Computed values

Crystal  Space group  System  Theory  Remark  Result  experiment
SSeTeZn3  Imm2  -  r2SCAN+D3(BJ)  -  direction-averaged hole mass mh (harmonic mean) 0.295 m_0  -
Ag3GeMg4  R-3m  neutral silver vacancy (V_Ag) (14-fold site), 32-atom cell, from the pure elements  DFT-LDA  doubtful: it includes the strain energy of another functional's geometry  ΔEf 0.74 eV  -
Br3K2Tl  Immm  -  DFT-LDA  doubtful: it includes the strain energy of another functional's geometry  E_f -1.61 eV per atom  -
AlGa2Te4  I-42m  -  HISS+SOC  -  near-Fermi-level density of states (DOS, window half-width ≈ 0.4 eV) 0.346 states/eV per atom  -
LaCoO3  Pnma  (100) surface, 8.0 Å film  GGA-PBEsol  -  near-Fermi-level density of states (DOS, window half-width ≈ 0.2 eV) 0.720 states/eV per atom; spin polarization P close to the Fermi level -71.95 %; maximum atom-resolved spin moment 1.614 μ_B  -
(110)-oriented wolframite-type iron(II) molybdate surface  -  10.7 Å film  r2SCAN meta-GGA  doubtful  near-Fermi-level density of states (DOS, window half-width ≈ 0.2 eV) 0.428 states/eV per atom; spin polarization P close to the Fermi level -59.12 %; maximum atom-resolved spin moment 3.889 μ_B  -
SrRu2GeP  I4mm  -  GGA-PBEsol  -  elastic modulus C33 100.9 GPa; elastic modulus C44 68.50 GPa; Poisson's ratio νH in the Hill approximation 0.210  -
(010)-oriented Br5Fr2Na3 surface  C2/m  4.7 Å film  GGA-PBEsol  -  CBM depth below vacuum 1.55 eV  -
In2GaN3  P-4m2  Zn substituting for In (site 3 of 3), 1 in 16  r2SCAN meta-GGA  -  length of lattice vector a 3.381 Å; cell length c 14.62 Å; mean distance between the dopant and its 4 nearest neighbours 2.042 Å; relative change in mean atomic volume -1.071 %  -
FeIr2NiTa2Zn2  P-4m2  neutral zinc on the tantalum site (Zn_Ta), 32-atom cell  BEEF-vdW  -  near-Fermi-level density of states (DOS, window half-width ≈ 0.4 eV) 0.496 states/eV per atom; spin polarization P close to the Fermi level -18.18 %; net magnetic moment of the simulation cell (spin only) 3.161 μ_B; maximum atom-resolved spin moment 1.364 μ_B  -
S7Sn3TeZr  Pm  -  rev-vdW-DF2  -  average distance from S to its 3 nearest neighbors 2.603 Å; average distance from Te to its 3 nearest neighbors 2.941 Å  -
HfInZr6  P-6m2  -  GGA-PBEsol  -  E_f -0.11 eV per atom  -
(100)-oriented Al5As6In surface  C2  12.2 Å film  GGA-PBEsol  -  ionization energy 5.32 eV  -
NTiZr2  P6_3/mmc  -  r2SCAN meta-GGA  -  near-Fermi-level density of states (DOS, window half-width ≈ 0.2 eV) 0.788 states/eV per atom  -
MgMoN2  P63/mmc  Ir substituting for Mo, 1 in 8  GAM  -  calculated E_gap (HOMO-LUMO) 0.000 eV  -
C5Nb2TaV2  C2/m  -  PET-OMat-S (machine-learned potential)  -  lowest zone-center optical phonon frequency (negative if imaginary) 127.5 cm⁻¹  -
CsH2I  Pmmn  chlorine dopant on an iodine site (Cl_I), 1 in 8  WC  doubtful: it includes the strain energy of another functional's geometry  substitutional energy -0.61 eV  -
(100)-oriented GeO8Sc4 surface  C2/m  15.1 Å film  SevenNet-l3i5+D3(BJ) (machine-learned potential)  -  surface energy σ 1.33 J/m2  -
(001)-oriented P3Ru surface  P-1  3.6 Å film  HSE06 hybrid DFT  -  calculated band gap Eg 0.00 eV  -
BaOsF6  R-3m  -  HSE12  doubtful  calculated largest eigenvalue gap in the neighborhood of the Fermi level 2.860 eV  -
Sc4FeCo3  I4/mmm  Ga substituting for Co (site 1 of 2), 1 in 12  HSE06 hybrid DFT  -  substitutional energy -0.61 eV  -
(10-10)-oriented platinum surface  P6_3/mmc  9.5 Å film  PET-MAD-S 1.6 (machine-learned potential)  -  surface energy σ 1.36 J/m2  Pt (phase not stated): mean surface energy = 2.28 J/m² (at melting point)
Cd2MgO5Zn2  Cm  neutral cadmium on the zinc site (Cd_Zn), 30-atom cell  r2SCAN meta-GGA  -  mean outward NN displacement Δr around the defect 0.190 Å; maximum atomic displacement in the host lattice 0.221 Å  -
CoGaMo  I4mm  -  PBEsol+DMFT  -  largest long-lived d-shell local moment in the paramagnetic state 0.306 μ_B; largest instantaneous d-electron local moment 1.752 μ_B  -